Computed values

According to PBEsol, a Se_Cl center in potassium chloride (KCl) (space group Immm, No. 71) (doped at 1 in 16, biaxially strained by -1% in the (110) plane) has a net spin moment of the cell of 1 μB and a largest spin moment on one atom of 0.687 μB. According to PBEsol, an Ag_Si center in titanium orthosilicate (TiSiO4) (space group P321, No. 150) (1/6 substitution) has a net spin moment of the cell of 3 μB and a largest spin moment on one atom of 0.799 μB. At the TPSS level, a Se_N center (site 6 of 8) in ordered Sn0.5Si2.5N4 (space group Pm, No. 6) (1/16 substitution) shows a net spin moment of the cell of 1 μB and a largest spin moment on one atom of 0.275 μB. At the PBE level, Cl substituting for O (site 6 of 6) in Ba2SrTi3O9 (space group P4mm) (11.1% Cl) (remark: doubtful) shows a net spin moment of the cell of 0.194 μB and a largest spin moment on one atom of 0.072 μB. At the LDA+U level, a Ga_Ti center in ordered Hf0.5Ti0.5O2 (space group P21212, No. 18) (1/4 substitution) shows a net spin moment of the cell of 0.973 μB and a largest spin moment on one atom of 0.170 μB. At the SCAN level, a Sb_Si center (site 1 of 3) in 6H-silicon carbide (space group P63mc, No. 186) (x_Sb = 16.7%) shows a net spin moment of the cell of 1 μB and a largest spin moment on one atom of 0.254 μB. At the PBEsol level, Ta substituting for Ti (site 2 of 2) in CuFeTi2O6 (space group R3) (1 in 8) shows a net spin moment of the cell of 19 μB and a largest spin moment on one atom of 3.540 μB. At the PBEsol level, a neutral V_Ga center in gallium scandium oxide (GaScO3) (space group R32, No. 155) (40-atom simulation cell) shows a net spin moment of the cell of 2.999 μB and a largest spin moment on one atom of 0.344 μB. At the PBE+D3 level, a N_O center in low quartz (silicon dioxide) (1/18 substitution) shows a net spin moment of the cell of 1 μB and a largest spin moment on one atom of 0.716 μB. According to PBEsol, a Ti_Nb center in layered lithium niobite (doped at 1 in 8, biaxially strained by +1% in the (0001) plane) (remark: doubtful) has a net spin moment of the cell of 0.116 μB and a largest spin moment on one atom of 0.062 μB. At the r2SCAN level, a Pb_Bi center (site 3 of 5) in Bi5SbSe6 (space group P3m1, No. 156) (1/15 substitution) (remark: doubtful: the moment doesn't fit the electron count, so bands are partly filled on this k-mesh) shows a net spin moment of the cell of 0.556 μB and a largest spin moment on one atom of 0.058 μB. According to r2SCAN+rVV10, a neutral V_W center in hexagonal tungsten(VI) oxide (space group P6/mmm, No. 191) (24-atom simulation cell) (remark: doubtful: the moment doesn't fit the electron count, so bands are partly filled on this k-mesh) has a net spin moment of the cell of 2.806 μB and a largest spin moment on one atom of 0.390 μB. According to r2SCAN, a Mn_Ga center in a sheet of nickel gallium sulfide (NiGa2S4) (1/8 substitution) (remark: not the ground state) has a net spin moment of the cell of 12 μB and a largest spin moment on one atom of 4.262 μB. At the SCAN level, a neutral V_Se center in ordered HfS1.5Se0.5 (space group P3m1, No. 156) (24-atom simulation cell) (remark: doubtful: the moment doesn't fit the electron count, so bands are partly filled on this k-mesh) shows a net spin moment of the cell of 1.153 μB and a largest spin moment on one atom of 0.166 μB. At the SCAN level, a neutral V_Pb center in rock-salt lead(II) selenide (32-atom simulation cell) (remark: doubtful: the moment doesn't fit the electron count, so bands are partly filled on this k-mesh) shows a net spin moment of the cell of 0.569 μB and a largest spin moment on one atom of 0.028 μB. According to rev-vdW-DF2, a neutral V_P center (site 1 of 2) in boron phosphide (BP) (space group P-6m2, No. 187) (36-atom simulation cell) has a net spin moment of the cell of 0.931 μB and a largest spin moment on one atom of 0.119 μB. According to PBE+D3, a S_Cl center in matlockite-type BaFCl (space group P4/nmm, No. 129) (1/8 substitution) has a net spin moment of the cell of 1 μB and a largest spin moment on one atom of 0.949 μB. At the r2SCAN level, a Ge_P center (site 1 of 2) in LaYP2O8 (space group I-4m2, No. 119) (x_Ge = 25%) shows a net spin moment of the cell of 1 μB and a largest spin moment on one atom of 0.121 μB. At the PBE level, a neutral V_Al center (site 2 of 3) in aluminum oxide (Al2O3) (space group R-3, No. 148) (40-atom simulation cell) shows a net spin moment of the cell of 3 μB and a largest spin moment on one atom of 0.343 μB. According to PBE+D3(BJ), Br substituting for S in MoSSe (space group P-3m1) (1 in 8) (remark: doubtful) has a net spin moment of the cell of 0.114 μB and a largest spin moment on one atom of 0.032 μB. According to PBE, N substituting for O (next to 1 Mg and 4 Zn) in Mg2ZnO3 (space group P-3m1) (4.17% N) has a net spin moment of the cell of 1 μB and a largest spin moment on one atom of 0.687 μB. According to LDA, a N_O center in PbSb2O6-type calcium metaantimonate (space group P-31m, No. 162) (x_N = 4.17%) has a net spin moment of the cell of 1 μB and a largest spin moment on one atom of 0.756 μB. At the HSE03 level, a neutral Si_i center in silicon (Si) (54-atom simulation cell) (remark: doubtful) shows a net spin moment of the cell of 2 μB. According to PBE+D3, a neutral Rb_i center in rubidium hydride (RbH) (space group I4/mmm, No. 139) (-2% biaxial strain in the (001) plane, 32-atom supercell) (remark: doubtful) has a net spin moment of the cell of 0.000 μB and a largest spin moment on one atom of 0.000 μB. At the r2SCAN level, a neutral V_As center (site 2 of 2) in Cs3As5O9 (space group P31m, No. 157) (34-atom simulation cell) shows a net spin moment of the cell of 1 μB and a largest spin moment on one atom of 0.500 μB. According to PBEsol, a Sn_In center in indium aluminum sulfide (InAlS3) (space group R32, No. 155) (1/6 substitution) (remark: doubtful) has a net spin moment of the cell of 0.001 μB and a largest spin moment on one atom of 0.000 μB. According to PBE, a Bi_Ti center in tin titanium oxide (Sn2TiO4) (space group P42/mbc, No. 135) (1/4 substitution) (remark: doubtful) has a net spin moment of the cell of 0.000 μB and a largest spin moment on one atom of 0.000 μB. According to r2SCAN, Al substituting for Zn (site 3 of 3) in MgCd2Zn3O6 (space group P3m1) (16.7% Al) (remark: doubtful) has a net spin moment of the cell of 0.102 μB and a largest spin moment on one atom of 0.020 μB. According to PW91, a C_N center (site 4 of 6) in indium aluminum nitride (InAl5N6) (space group P3m1, No. 156) (x_C = 5.56%) (remark: doubtful: the moment doesn't fit the electron count, so bands are partly filled on this k-mesh) has a net spin moment of the cell of 0.736 μB and a largest spin moment on one atom of 0.127 μB. At the r2SCAN level, P substituting for Se in K2SeS2 (space group Cc) (1 in 6) shows a net spin moment of the cell of 1 μB and a largest spin moment on one atom of 0.211 μB. At the PBEsol level, a Pb_Al center (next to 1 As and 3 P) in ordered AlP0.5As0.5 (space group R3m, No. 160) (in-plane biaxial strain of -1.2%, (0001) orientation (pseudocubic {111}), 1-in-14 substitution) (remark: doubtful) shows a net spin moment of the cell of 0.414 μB and a largest spin moment on one atom of 0.046 μB. According to r2SCAN+rVV10, a Br_Se center (next to 2 Pt and 1 Se) in PtPdSe2S2 (space group P-1, No. 2) (x_Br = 25%) has a net spin moment of the cell of 1 μB and a largest spin moment on one atom of 0.329 μB.